Crystal & System & Theory & Remark & Adsorbate-induced vacuum level shift relative to the adsorbate-free surface [eV] \\
\hline
(101) face of alpha-cristobalite SiO$_2$ carrying 4.9 hydroxyls per square nanometre as single silanols & adsorbed product of the step O-H* + Hf(NEt2)4 → O-Hf(NEt2)3* + HNEt2, coverage 0.61 per nm² & r2SCAN on r2SCAN+rVV10 geometries & the product may have lower forms & -0.45 \\
Cl-terminated Si(100)-(2×1) (one Cl per dimer atom) & reacted RuO4 (split into Ru (on Si) and 4 × O (on Si)), coverage 0.85 per nm² & r2SCAN on r2SCAN+rVV10 geometries & other products may be lower & -0.38 \\
α-Al$_2$O$_3$ (0001) (hydroxylated, bridging OH: 15.3 nm⁻²) & adsorbed product of the step O-AlMe2* + O3 → O-AlMe(OOOMe)* (earlier: AlMe3 monomer binds at O-H and loses Me as CH4), coverage 0.73 per nm² & r2SCAN on r2SCAN+rVV10 geometries & the product may have lower forms & 0.88 \\
Si0.5Ge0.5(100)-(2×1), with one H on each dimer atom & reacted F2 (split into 2 × F (on Si)), coverage 0.82 per nm² & r2SCAN on r2SCAN+rVV10 geometries & one random arrangement of the alloy; other products may be lower & 0.20 \\
clean (-111) face of ZrO$_2$ in the monoclinic phase & intact adsorbed pyridine, coverage 0.75 per nm² & r2SCAN on r2SCAN+rVV10 geometries & - & -1.04 \\
monoclinic HfO$_2$(-111) hydroxylated to 2.3 bridged and 2.3 terminal OH groups/nm² & intact adsorbed EtCOOH, coverage 0.76 per nm² & r2SCAN on r2SCAN+rVV10 geometries & at best metastable, as a reacted form is lower & -0.40 \\
amorphous Si3N4 with 4.3 NH2 and 4.3 NH per nm² & intact adsorbed InMe3, coverage 0.86 per nm² & r2SCAN on r2SCAN+rVV10 geometries & one small patch, and a learned potential made the glass; the surface is metastable, as it has a lower form; at best metastable, as a reacted form is lower & 0.76 \\
OH-covered 4H-SiC (0001) face (one OH per topmost silicon atom) & reacted F2 (split into F (on Si) and HF (with H from the slab, with no bond to the surface)), coverage 1.02 per nm² & r2SCAN on r2SCAN+rVV10 geometries & an idealized termination; other products may be lower & 0.66 \\
fluorinated wurtzite ZnO(10-10), with 11.9 F per nm² & reacted HCOOH (split into CHO2 (on Zn) and H (on O)), coverage 0.75 per nm² & r2SCAN on r2SCAN+rVV10 geometries & the surface is metastable, as it has a lower form; other products may be lower & -0.42 \\
clean Ge(100)-p(2×2) with buckled dimers & reacted GeH4 (split into GeH3 (on Ge) and H (on Ge)), coverage 0.78 per nm² & r2SCAN on r2SCAN+rVV10 geometries & other products may be lower & -0.08 \\
bare, unpassivated amorphous InGaZnO$_4$ & intact adsorbed HfCl4, coverage 0.86 per nm² & r2SCAN on r2SCAN+rVV10 geometries & one small patch, and a learned potential made the glass & 0.42 \\
clean (100)-oriented MgO surface & intact adsorbed SiMe3Cl, coverage 0.71 per nm² & r2SCAN on r2SCAN+rVV10 geometries & at best metastable, as a reacted form is lower & -0.40 \\